Calculated properties

aqueous cleavage of the Si-O bond of Si(CH3)3-OSiH3 (a cluster model of a low-k organosilicate) by water (helped by NH4⁺), 3 additional explicit water molecules, 1 M etchant, direct pathway without adduct formation; ωB97M-V/C-PCM//B3LYP-D4 (remark: this method missed its lab check; the change with temperature is unreliable); log10 of the reaction rate per bond in 1/s from the Eyring equation at 80 °C with 1 M etchant: -7.2
perovskite CaTiO3 with 5 Hf for Ti in 8 formula units, one quasi-random cell, stress-free, space group P1, pseudocubic axes a ≤ b ≤ c; r²SCAN+rVV10 (remark: not checked against measurements); lattice constant a: 3.915 Å; unit-cell dimension b: 3.917 Å; c: 3.929 Å; unit-cell volume per formula unit (V/Z): 60.23 Å3; average bond angle at anions shared by neighboring octahedra: 148.6 deg; largest cell-angle deviation Δθ_max from 90°: 1.7 deg
second intermediate in the aqueous cleavage of the Si-O bond of Si(OSiH3)F2-OSiH3 (a cluster model of SiO2) by H3PO4 with H3O⁺, 3 further explicit waters, etchant at 1 mol/L, its parts already together, associative path; at this point: adduct; B3LYP-D4/C-PCM; Si-O bond distance (bond to the leaving group): 1.631 Å
bare Mo(110), reaction Hf(NMe2)4 → C8H23HfN4* + H* (by C-H scission; Hf(NMe2)4 = tetrakis(dimethylamido)hafnium) at a full inhibitor layer of acetic acid (bound by AcOH → C2H3O* + O* + ½ H2; 3.9 per nm²), 1.54 nm² cell, gas at 10 Pa; transition-state theory on r²SCAN+rVV10 (remark: not checked against measurements; with estimated vibrations); Arrhenius activation energy of the surface reaction starting from the adsorbed state at 250 °C: 0.70 eV; log10 A (s⁻¹), reaction from the adsorbed state, 250 °C: 9.1; log10(k/s⁻¹) from the adsorbed state at 250 °C: 2.3; base-10 logarithm of the reactive sticking coefficient, 250 °C: -8.8
hcp Ru(0001) / 7.2 F atoms per nm² / CsCl-type RuAl(110) junction, bottom layer first, 15 lower to 8 upper surface cells, strain at most 2%, close-packed rows parallel; RPBE (remark: the same calculation in r2SCAN missed its lab check; an idealized interface; the parted faces rebuild; a lower structure may exist); W_sep,min: 1.97 J m-2
isolated neutral O–P diatomic system, spin treatment: unrestricted, state: lowest found; scalar-relativistic r²SCAN; mean-square total spin ⟨S²⟩ at a distance of 0.8 Å: 0.76; mean-square total spin ⟨S²⟩ at a distance of 0.9 Å: 0.76; mean-square total spin ⟨S²⟩ at a distance of 1 Å: 0.76; mean-square total spin ⟨S²⟩ at a distance of 1.1 Å: 0.76; mean-square total spin ⟨S²⟩ at a distance of 1.2 Å: 0.76; mean-square total spin ⟨S²⟩ at a distance of 1.3 Å: 0.76
amorphous In-Ga-Zn oxide (In:Ga:Zn = 10:1:1), O atom (neighbours In at 2.12 Å (which has 5 O), In at 2.18 Å (6 O), In at 2.26 Å (6 O); 2.78 Å from the defect) at interstitial H (charge -1; as H on metal; nearest metals In at 1.9 Å, In at 2.3 Å, In at 2.9 Å, Ga at 3.1 Å and Ga at 3.4 Å); r²SCAN ΔSCF (remark: not checked against measurements; a learned potential made the glass; usually not the lowest form at this charge; without the cell's charged background, about 0.2 eV higher per unit of positive charge); O 1s XPS binding energy shift vs. the mean over O atoms in the defect-free film: -0.43 eV
substitutional Cu on Si sites at the (101) twin boundary of MnP-type NiSi, replacing Si at the most open boundary site, coverage of one solute atom per 1.01 nm²; r2SCAN meta-GGA (remark: not checked against measurements); segregation energy relative to a substitutional site in bulk NiSi (negative = favorable segregation): 0.09 eV